DFT results

Calculations on ordered CdS₀.₇₅Se₀.₂₅ in Amm2 (-1.5% uniaxial strain along [010]) with HSE yield a calculated band gap of 1.81 eV.

With rev-vdW-DF2, we obtain for InGa₅N₆ in R3 (+0.8% biaxial strain in the (11-20) plane) a harmonic mean of the directional hole effective masses of 0.290 m_e.

With GGA-PBE, we obtain for InAl₂P₂As in P3m1 (+3.38% shear strain between [1-100] and [11-20]) a harmonic mean of the directional hole effective masses of 0.214 m_e, an E_strain of 3.445 meV per atom and a shear component of the stress tensor of 1.393 GPa.

With mBJ, we obtain for Cd₂InVO₆ in C2/m (+1% uniaxial strain along [001]) a calculated smallest valence-to-conduction band gap at the same k-point of 2.292 eV.

Calculations on ordered LiTa₀.₅Nb₀.₅O₃ in R3 with GGA-PBE yield a lattice parameter along the a axis of 5.250 Å, a c lattice constant of 14.45 Å, a density of 5.541 g/cm³ and an average nearest-neighbor distance ⟨dNN⟩ of 1.960 Å.

With PET-OMat-S (machine-learned potential), we obtain for Mn₂SiO₄ (manganese orthosilicate) in Fd3̄m (remark: not the ground state) a longitudinal acoustic velocity (polycrystalline average) of 7.707 km/s, an isotropic aggregate VS of 4.147 km/s and a Debye temperature (elastic) of 622.4 K. As measured, Mn2SiO4 (Pnma) has a longitudinal speed of sound of 6.99 km/s (300 K, isotropic average, from elastic constants) and a Debye temperature of 535 K (300 K, from elastic constants, derived from measured elastic moduli at T). As measured, Mn2SiO4 (olivine, Pnma) has a transverse speed of sound of 3.636 km/s (single crystal, 298 K, Hill average of single-crystal constants, resonance).

Calculations on SbTiNbO₆ in P1̄ (+1% biaxial strain in the (001) plane, other dimensions held) with LDA yield a calculated band gap of 2.20 eV.

Calculations on AlN (aluminum nitride) (+2.4% biaxial strain in the (11-20) plane) with PBE+D3(BJ) yield a frequency of the lowest Γ-point optical mode (negative values denote imaginary frequencies) of 227.3 1/cm.

Calculations on Fe₂PtCo₉ in P4/mmm with GGA-PBEsol yield a DOS within ~0.4 eV of EF of 1.198 states/eV per atom, a spin polarisation in the vicinity of the Fermi level of -37.14 % and a highest spin magnetic moment among all atomic sites of 2.449 μ_B.

Calculations on Ti3AlSi2 in P63/mmc with r²SCAN yield a calculated band gap of 0.00 eV.

Calculations on marcasite-type FeSe2 in Pnnm with GW (G0W0 from PBE) yield a calculated smallest valence-to-conduction band gap at the same k-point of 0.941 eV.

With GGA-PBEsol, we obtain for LaNbO4 in P-4m2 (at 12 GPa) a lattice parameter along the a axis of 3.546 Å, a c lattice constant of 5.537 Å, a density of 7.056 g/cm³, an average nearest-neighbor distance ⟨dNN⟩ of 2.133 Å and an average La-site bond length (8 nearest neighbors) of 2.395 Å. In experiments on LaNbO4 (monoclinic, C2/c) at ambient pressure, the density is 5.906 g/cm³ (powder, X-ray density, XRD unit cell).

Calculations on ordered MoS₀.₂₅Se₁.₇₅ in Pm (+2% uniaxial strain along [100]) with r2SCAN+D3(BJ) yield a me* of 0.76 m_e.

Calculations on ordered Hf₀.₂₅Zr₀.₅Ti₀.₂₅N in C2/m (+2% uniaxial strain along [001], other dimensions held) with GGA-PBEsol yield a DOS within ~0.2 eV of EF of 0.370 states/eV per atom, an E_strain of 6.060 meV per atom and a stress along the uniaxial loading direction (positive for tension) of 8.749 GPa.

Calculations on ordered W₀.₅Mo₀.₅O₃ in P4mm (-1% biaxial strain in the (001) plane) with MACE-MPA-0 (machine-learned potential) yield an E_strain of 3.357 meV per atom and a ⟨σ∥⟩ (tension positive) of -3.675 GPa.

Calculations on Ag₄CuAuIn₂ in Pmm2 with vdW-DF-C09 yield a DOS within ~0.2 eV of EF of 0.305 states/eV per atom.